Simulation summary

When VCr3 [Fm-3m] is calculated with WC, the calculated bandgap energy is 0.00 eV.